DFT results

According to r2SCAN+D3(BJ), C_i⁰ in Pt1 Sc1 Zn1 (space group P31m, No. 157) (relative to the pure elements, supercell of 27 atoms) has a formation energy E_f of 1.55 eV. At the hybrid DFT (HSE06) level, Al_Nb⁰ (next to 1 Al, 3 Nb and 12 V) in Al1 Nb3 V8 (space group P3m1, No. 156) (relative to the pure elements, supercell of 36 atoms) (remark: doubtful: it includes the strain energy of another functional's geometry) shows a formation energy E_f of 0.34 eV. According to DFT-PBEsol, V_Mg⁰ (next to 10 Mg and 2 Si) in Mg14 Si1 Zn1 (space group P-6m2, No. 187) (relative to the pure elements, supercell of 32 atoms) has a formation energy E_f of 0.70 eV. At the DFT (r2SCAN) level, V_Li⁰ (site 2 of 3) in F4 H1 Li5 (space group R-3m, No. 166) (relative to the pure elements, supercell of 40 atoms) shows a formation energy E_f of 4.14 eV. According to DFT-PBEsol, B_i⁰ in Mg5 Ni1 Pt6 (space group Immm, No. 71) (relative to the pure elements, supercell of 36 atoms) has a formation energy E_f of -0.58 eV. According to SevenNet-l3i5 (machine-learned potential), Si_Fe⁰ (14-fold site) in B5 Fe12 Si1 (space group Immm, No. 71) (relative to the pure elements, supercell of 36 atoms) has a formation energy E_f of 0.40 eV. According to SCAN, V_Mn⁰ (4-fold site) in Mn4 O8 Sn1 (space group C2/m, No. 12) (relative to the pure elements, supercell of 26 atoms) (remark: not the ground state; doubtful: it includes the strain energy of another functional's geometry) has a formation energy E_f of 5.74 eV. According to hybrid DFT (HSE06), N_i⁰ in Al1 B1 Ga1 N3 (space group Cmc21, No. 36) (relative to the pure elements, supercell of 24 atoms) has a formation energy E_f of 2.74 eV. According to DFT-PBEsol, Hf_i⁰ in Hf5 In3 (space group P63/mcm, No. 193) (32-atom simulation cell, In-rich chemical potentials) has a formation energy E_f of 2.11 eV. At the hybrid DFT (HSE06) level, a neutral Zn-on-Ag antisite in Y5AgZn2 (space group Fmmm) (32-atom cell, from the pure elements) (remark: doubtful: it includes the strain energy of another functional's geometry) shows a formation energy E_f of -0.11 eV. At the PET-OMat-S (machine-learned potential) level, Ni_S⁰ in Fe1 Ni2 S4 (space group I41/amd, No. 141) (relative to the pure elements, supercell of 28 atoms) shows a formation energy E_f of 2.61 eV. According to BLYP, V_Cu⁰ in Cu1 Sc1 Y1 (space group P4/nmm, No. 129) (relative to the pure elements, supercell of 24 atoms) (remark: doubtful: it includes the strain energy of another functional's geometry) has a formation energy E_f of 1.43 eV. At the DFT (r2SCAN) level, Sc_i⁰ in Mg1 Sc1 Se2 (space group P-3m1, No. 164) (relative to the pure elements, supercell of 36 atoms) shows a formation energy E_f of 3.42 eV. According to MACE-MPA-0 (machine-learned potential), V_Zn⁰ (next to 1 Ti and 10 Zn) in Ti1 Zn6 (space group R-3m, No. 166) (28-atom simulation cell, Zn-rich chemical potentials) has a formation energy E_f of 0.89 eV. According to PET-MAD-S 1.6+D3(BJ) (machine-learned potential), V_In⁰ (next to 3 As and 1 Sb) in As4 Ga3 In4 Sb3 (space group Cm, No. 8) (relative to the pure elements, supercell of 42 atoms) has a formation energy E_f of 1.63 eV. At the DFT-PBEsol level, V_Cr⁰ in Cr1 Cs2 F6 Na1 (space group Fm-3m, No. 225) (relative to the pure elements, supercell of 40 atoms) shows a formation energy E_f of 8.75 eV. According to hybrid DFT (HSE06), a neutral Au-on-Si antisite in YAuSi (space group P63/mmc) (24-atom cell, from the pure elements) (remark: doubtful: it includes the strain energy of another functional's geometry) has a formation energy E_f of 0.96 eV. According to r2SCAN+D3(BJ), V_Hf⁰ in Ag2 Cs1 Hf1 Rb1 Se4 (space group P2, No. 3) (relative to the pure elements, supercell of 36 atoms) (remark: doubtful: it includes the strain energy of another functional's geometry) has a formation energy E_f of 7.12 eV. According to DFT-PBEsol, V_O⁰ (next to 2 Cd and 2 Zn) in Cd1 O2 Zn1 (space group Cmmm, No. 65) (relative to the pure elements, supercell of 32 atoms) has a formation energy E_f of 2.63 eV. At the rVV10 level, V_N⁰ in C2 N2 Ni1 S2 (space group C2/m, No. 12) (relative to the pure elements, supercell of 42 atoms) shows a formation energy E_f of 1.88 eV. At the PET-MAD-S 1.6 (machine-learned potential) level, Sc_Al⁰ in Al1 Ga1 N3 Sc1 (space group Cmc21, No. 36) (relative to the pure elements, supercell of 24 atoms) shows a formation energy E_f of -0.18 eV. At the DFT-PBEsol level, a neutral Rh vacancy in La2Rh2Pd4B (space group P4/mmm) (36-atom cell, from the pure elements) (remark: doubtful) shows a formation energy E_f of 1.55 eV. According to DFT-PBEsol, V_P⁰ (site 4 of 4) in Al4 In1 P4 Sb1 (space group R3m, No. 160) (relative to the pure elements, supercell of 40 atoms) (remark: doubtful) has a formation energy E_f of 3.12 eV. At the DFT (r2SCAN) level, a neutral Te interstitial in Ba2ZrS2Te2 (space group I4/mmm) (35-atom cell, from the pure elements) shows a formation energy E_f of 1.56 eV. According to MS-B86bl, V_H⁰ in As1 H1 Li2 Sr1 (space group Cmcm, No. 63) (relative to the pure elements, supercell of 40 atoms) (remark: doubtful: it includes the strain energy of another functional's geometry) has a formation energy E_f of 1.04 eV. According to mBEEF, Si_Pt⁰ (4-fold site) in Mn1 Pt3 Si4 Y2 (space group P-4m2, No. 115) (relative to the pure elements, supercell of 30 atoms) (remark: doubtful: it includes the strain energy of another functional's geometry) has a formation energy E_f of 0.39 eV. According to SevenNet-l3i5 (machine-learned potential), V_O⁰ (next to 1 Ti) in Ba1 O3 Ti1 (space group Pm, No. 6) (relative to the pure elements, supercell of 30 atoms) (remark: doubtful: the cell, or its vacuum, may be too small for this result) has a formation energy E_f of 4.90 eV. According to PET-MAD-S 1.6 (machine-learned potential), V_Ag⁰ in Ag4 Ba1 La3 (space group P4/mmm, No. 123) (relative to the pure elements, supercell of 32 atoms) has a formation energy E_f of 1.06 eV. At the MACE-MPA-0 (machine-learned potential) level, a neutral Sn vacancy (next to 2 Ge, 1 Si and 1 Sn) in Sn3SiGe4 (space group Amm2) (32-atom cell, from the pure elements) (remark: doubtful: a label or description may not fit the structure that was computed) shows a formation energy E_f of 1.01 eV. According to r2SCAN+SOC, Zn_Au⁰ (next to 1 Zn) in Au2 Ba6 Pt1 Zn1 (space group R3, No. 146) (relative to the pure elements, supercell of 30 atoms) (remark: doubtful: it includes the strain energy of another functional's geometry) has a formation energy E_f of 1.39 eV. At the PET-OMat-S (machine-learned potential) level, a neutral Sb vacancy (8-fold site) in CsKSb3 (space group Fmmm) (30-atom cell, from the pure elements) shows a formation energy E_f of 0.83 eV. At the DFT (r2SCAN) level, As_In⁰ (site 2 of 2) in As1 Ga1 In1 Sb1 (space group P1, No. 1) (relative to the pure elements, supercell of 32 atoms) shows a formation energy E_f of 1.50 eV.